Calculated properties

Compound	Space group	Theory	Remark	Result
Rb4AuCl3	Cmmm	MACE-MPA-0 (machine-learned potential)	-	polycrystalline shear modulus in the Voigt-Reuss-Hill approximation 7.90 GPa; Young's modulus (Voigt–Reuss–Hill average) 20.20 GPa; isotropic Poisson ratio (VRH) 0.278; longitudinal wave velocity of the polycrystalline aggregate 2.722 km s⁻¹; transverse sound velocity v_t of the polycrystalline aggregate 1.509 km s⁻¹; θ_D from elastic constants 148.1 K
V5Co	P4/mmm	PET-OMat-S (machine-learned potential)	-	polycrystalline shear modulus in the Voigt-Reuss-Hill approximation 41.53 GPa; Young's modulus (Voigt–Reuss–Hill average) 115.8 GPa; c11 249.8 GPa; c12 161.9 GPa; c13 130.3 GPa; c33 285.5 GPa
In2PAs	I-42d	GGA-PBEsol	-	polycrystalline shear modulus in the Voigt-Reuss-Hill approximation 28.92 GPa; Young's modulus (Voigt–Reuss–Hill average) 74.85 GPa; c11 85.77 GPa; c12 47.92 GPa; c13 48.06 GPa; c33 85.53 GPa
Be2Mg2SeTe3	P-4m2	DFT-LDA	-	polycrystalline shear modulus in the Voigt-Reuss-Hill approximation 19.49 GPa; Young's modulus (Voigt–Reuss–Hill average) 52.05 GPa; c11 88.66 GPa; c12 22.84 GPa; c13 41.92 GPa
Ga4In2PSb5	P3m1	MACE-MPA-0 (machine-learned potential)	-	polycrystalline shear modulus in the Voigt-Reuss-Hill approximation 21.97 GPa; Young's modulus (Voigt–Reuss–Hill average) 56.97 GPa; c11 80.30 GPa; c12 30.63 GPa; c13 26.19 GPa; c33 93.98 GPa
K2HfCl4Br2	I4/m	GGA-PBEsol	-	polycrystalline shear modulus in the Voigt-Reuss-Hill approximation 5.65 GPa; Young's modulus (Voigt–Reuss–Hill average) 14.45 GPa; c11 17.62 GPa; c12 4.62 GPa; c13 8.42 GPa
Ga4SiGe3P4	Cm	PET-MAD-S 1.6 (machine-learned potential)	-	polycrystalline shear modulus in the Voigt-Reuss-Hill approximation 47.48 GPa; Young's modulus (Voigt–Reuss–Hill average) 117.8 GPa; isotropic Poisson ratio (VRH) 0.240; empirically estimated Vickers hardness 7.169 GPa; longitudinal wave velocity of the polycrystalline aggregate 5.689 km s⁻¹; transverse sound velocity v_t of the polycrystalline aggregate 3.326 km s⁻¹
HfRuVSi2	I-4m2	HISS	doubtful	polycrystalline shear modulus in the Voigt-Reuss-Hill approximation 88.37 GPa; Young's modulus (Voigt–Reuss–Hill average) 229.9 GPa; c11 266.4 GPa; c12 165.4 GPa; c13 135.2 GPa; c33 328.6 GPa
Al2PBi	I-42d	GGA-PBEsol	-	polycrystalline shear modulus in the Voigt-Reuss-Hill approximation 32.63 GPa; Young's modulus (Voigt–Reuss–Hill average) 83.29 GPa; c11 92.08 GPa; c12 45.73 GPa; c13 48.39 GPa
Ta2W7	P-3m1	EAM (force field)	-	polycrystalline shear modulus in the Voigt-Reuss-Hill approximation 134.0 GPa; Young's modulus (Voigt–Reuss–Hill average) 346.9 GPa; c11 465.1 GPa; c12 193.5 GPa; c13 186.4 GPa; c33 471.0 GPa
Zr2Ni4ZnAl	P-3m1	PET-OMat-S (machine-learned potential)	-	polycrystalline shear modulus in the Voigt-Reuss-Hill approximation 54.39 GPa; Young's modulus (Voigt–Reuss–Hill average) 145.0 GPa; c11 222.8 GPa; c12 112.0 GPa; c13 102.0 GPa; c33 227.8 GPa
Mg4RhAg	P4/mmm	MACE-MPA-0 (machine-learned potential)	-	polycrystalline shear modulus in the Voigt-Reuss-Hill approximation 29.89 GPa; Young's modulus (Voigt–Reuss–Hill average) 77.18 GPa; c11 86.96 GPa; c12 58.75 GPa; c13 52.06 GPa; c33 65.72 GPa
Rb2LiIrBr6	P-3m1	GGA-PBEsol	-	polycrystalline shear modulus in the Voigt-Reuss-Hill approximation 4.67 GPa; Young's modulus (Voigt–Reuss–Hill average) 12.34 GPa; c11 27.09 GPa; c12 8.64 GPa; c13 3.32 GPa
VMoIrAu	Pmmm	PET-OMat-S (machine-learned potential)	-	polycrystalline shear modulus in the Voigt-Reuss-Hill approximation 127.8 GPa; Young's modulus (Voigt–Reuss–Hill average) 325.0 GPa; isotropic Poisson ratio (VRH) 0.271; longitudinal wave velocity of the polycrystalline aggregate 5.243 km s⁻¹; transverse sound velocity v_t of the polycrystalline aggregate 2.937 km s⁻¹; θ_D from elastic constants 394.4 K
Nb3Zn	Pm-3n	PET-OMat-S (machine-learned potential)	-	polycrystalline shear modulus in the Voigt-Reuss-Hill approximation 25.61 GPa; Young's modulus (Voigt–Reuss–Hill average) 72.53 GPa; c11 202.8 GPa; c12 114.8 GPa; c44 17.54 GPa; isotropic Poisson ratio (VRH) 0.416
Cd3Hg2Se4Te	Cm	Stillinger-Weber (force field)	-	polycrystalline shear modulus in the Voigt-Reuss-Hill approximation 23.54 GPa; Young's modulus (Voigt–Reuss–Hill average) 61.05 GPa; isotropic Poisson ratio (VRH) 0.297; longitudinal wave velocity of the polycrystalline aggregate 3.468 km s⁻¹; transverse sound velocity v_t of the polycrystalline aggregate 1.864 km s⁻¹; θ_D from elastic constants 201.7 K
KCdTlCl6	P312	GGA-PBEsol	-	polycrystalline shear modulus in the Voigt-Reuss-Hill approximation 6.03 GPa; Young's modulus (Voigt–Reuss–Hill average) 16.02 GPa; c11 34.23 GPa; c12 19.18 GPa; c13 10.54 GPa
ScIn3GaN5	R3m	PET-OMat-S (machine-learned potential)	-	polycrystalline shear modulus in the Voigt-Reuss-Hill approximation 56.59 GPa; Young's modulus (Voigt–Reuss–Hill average) 148.0 GPa; c11 219.6 GPa; c12 88.07 GPa; c13 72.88 GPa; c33 249.2 GPa
CaHgSe2	R-3m	AM05	doubtful: the cell is unstable against strain in DFT	polycrystalline shear modulus in the Voigt-Reuss-Hill approximation 20.85 GPa; Young's modulus (Voigt–Reuss–Hill average) 56.19 GPa; c11 96.19 GPa; c12 46.86 GPa; c13 45.76 GPa; c33 84.08 GPa
BaCaAu2Ag2	P-3m1	SevenNet-l3i5 (machine-learned potential)	-	polycrystalline shear modulus in the Voigt-Reuss-Hill approximation 13.75 GPa; Young's modulus (Voigt–Reuss–Hill average) 37.63 GPa; c11 88.05 GPa; c12 59.43 GPa; c13 26.22 GPa; c33 55.35 GPa
Zr2VRe	R-3m	SevenNet-l3i5 (machine-learned potential)	-	polycrystalline shear modulus in the Voigt-Reuss-Hill approximation 9.50 GPa; Young's modulus (Voigt–Reuss–Hill average) 27.89 GPa; ω_max(Γ) of the simulation cell 184.5 cm⁻¹; isotropic Poisson ratio (VRH) 0.468; longitudinal wave velocity of the polycrystalline aggregate 4.106 km s⁻¹; transverse sound velocity v_t of the polycrystalline aggregate 1.007 km s⁻¹
Ti3TaCN3	P4/mmm	SevenNet-l3i5 (machine-learned potential)	-	polycrystalline shear modulus in the Voigt-Reuss-Hill approximation 136.6 GPa; Young's modulus (Voigt–Reuss–Hill average) 350.7 GPa; c11 507.2 GPa; c12 159.6 GPa; c13 144.3 GPa; c33 523.7 GPa
In3AlP3Bi	R3m	PET-OMAD-S (machine-learned potential)	-	polycrystalline shear modulus in the Voigt-Reuss-Hill approximation 24.22 GPa; Young's modulus (Voigt–Reuss–Hill average) 63.64 GPa; c11 91.53 GPa; c12 39.26 GPa; c13 36.12 GPa; c33 106.8 GPa
Cu2InBS4	I-4	GGA-PBEsol	-	polycrystalline shear modulus in the Voigt-Reuss-Hill approximation 37.98 GPa; Young's modulus (Voigt–Reuss–Hill average) 100.7 GPa; ω_max(Γ) of the simulation cell 595.1 cm⁻¹; ΔH_mix relative to CuInS2 (I-42d) and CuBS2 (I-42d) 27.18 meV/atom; isotropic Poisson ratio (VRH) 0.325; longitudinal wave velocity of the polycrystalline aggregate 5.628 km s⁻¹
MgY3O	Pm-3m	MACE-MPA-0 (machine-learned potential)	-	polycrystalline shear modulus in the Voigt-Reuss-Hill approximation 41.85 GPa; Young's modulus (Voigt–Reuss–Hill average) 105.3 GPa; c11 112.3 GPa; c12 52.97 GPa; c44 52.69 GPa; isotropic Poisson ratio (VRH) 0.259
BaCa2MgO	P4/mmm	MACE-MPA-0 (machine-learned potential)	-	polycrystalline shear modulus in the Voigt-Reuss-Hill approximation 16.13 GPa; Young's modulus (Voigt–Reuss–Hill average) 41.51 GPa; c11 42.26 GPa; c12 35.50 GPa; c13 20.24 GPa; c33 54.81 GPa
Ag4Sn2SeS3Te2	P1	SevenNet-0+D3(BJ) (machine-learned potential)	-	polycrystalline shear modulus in the Voigt-Reuss-Hill approximation 4.59 GPa; Young's modulus (Voigt–Reuss–Hill average) 13.35 GPa; ω_max(Γ) of the simulation cell 312.7 cm⁻¹; ΔH_mix relative to Ag2SnSe2Te (Cmc21) and Ag2SnS2Te (Cmc21) -0.545 meV/atom; isotropic Poisson ratio (VRH) 0.454; longitudinal wave velocity of the polycrystalline aggregate 3.139 km s⁻¹
ZrTiV10	C2/m	PET-OMat-S (machine-learned potential)	-	polycrystalline shear modulus in the Voigt-Reuss-Hill approximation 17.59 GPa; Young's modulus (Voigt–Reuss–Hill average) 50.66 GPa; ω_max(Γ) of the simulation cell 259.7 cm⁻¹; isotropic Poisson ratio (VRH) 0.440; longitudinal wave velocity of the polycrystalline aggregate 5.143 km s⁻¹; transverse sound velocity v_t of the polycrystalline aggregate 1.688 km s⁻¹
CoAl4As4Se	R3m	PET-OMat-S (machine-learned potential)	-	polycrystalline shear modulus in the Voigt-Reuss-Hill approximation 31.22 GPa; Young's modulus (Voigt–Reuss–Hill average) 79.98 GPa; c11 118.0 GPa; c12 44.02 GPa; c13 31.14 GPa; c33 102.0 GPa
ZrTa5Pt2	P-4m2	MACE-MPA-0 (machine-learned potential)	-	polycrystalline shear modulus in the Voigt-Reuss-Hill approximation 86.88 GPa; Young's modulus (Voigt–Reuss–Hill average) 233.1 GPa; c11 401.9 GPa; c12 167.9 GPa; c13 164.8 GPa; c33 407.4 GPa
La4C4SO3	Cm	MACE-MPA-0+D3(BJ) (machine-learned potential)	-	polycrystalline shear modulus in the Voigt-Reuss-Hill approximation 18.78 GPa; Young's modulus (Voigt–Reuss–Hill average) 52.03 GPa; ω_max(Γ) of the simulation cell 1807 cm⁻¹; isotropic Poisson ratio (VRH) 0.385; longitudinal wave velocity of the polycrystalline aggregate 4.488 km s⁻¹; transverse sound velocity v_t of the polycrystalline aggregate 1.940 km s⁻¹
Zr3SeS2	R32	PET-OMAD-S (machine-learned potential)	-	polycrystalline shear modulus in the Voigt-Reuss-Hill approximation 88.49 GPa; Young's modulus (Voigt–Reuss–Hill average) 217.7 GPa; ω_max(Γ) of the simulation cell 314.6 cm⁻¹; ΔH_mix relative to ZrS (P-6m2) and ZrSe (P-6m2) 19.40 meV/atom; isotropic Poisson ratio (VRH) 0.230; longitudinal wave velocity of the polycrystalline aggregate 6.277 km s⁻¹